DFT results

Crystal & Space group & System & Method & Result & lab value \\
\hline
RbV$_2$S$_2$O & No. 123 & - & MACE-MPA-0 (machine-learned potential) & volume 20 Å³/atom & - \\
CNb$_2$ & No. 164 & - & DFT-r2SCAN & density 7.761 g/cm³; mean distance to the nearest neighbour 2.197 Å; lattice constant a 3.132 Å; lattice constant c 4.981 Å; mean distance from the Nb site to its 3 nearest neighbours 2.197 Å & density = 7.85 g/cm³ (Mo2C type, x-ray), a = 3.128, c = 4.974 Å (Mo2C type, pseudohexagonal) \\
LiLu2NbO6 & P21/c & +1.6% biaxial strain in the (010) plane, other dimensions held & DFT-PBEsol & calculated band gap 3.5 eV & - \\
SrCoF$_4$ & No. 63 & - & DFT-PBEsol & magnetic moment 0.5 μB/atom & - \\
YBO$_2$Se & No. 36 & uniaxial [010] strain of +2.4% & WC & calculated smallest direct gap 2.729 eV & - \\
PdPtSi$_2$S$_6$ & No. 8 & - & r2SCAN+rVV10 & volume 21 Å³/atom & - \\
ZrAl3-type Pd$_3$In & No. 139 & (001) in-plane biaxial strain of +1% & DFT-PBEsol & energy relative to the unstrained cell 1.076 meV/atom; mean in-plane stress, positive in tension 1.137 GPa & - \\
CrRu$_6$Sn & No. 123 & - & DFT-PBEsol & density 11.63 g/cm³; mean distance to the nearest neighbour 2.620 Å; lattice constant a 3.806 Å; lattice constant c 7.661 Å; mean distance from the Ru site to its 12 nearest neighbours 2.698 Å & - \\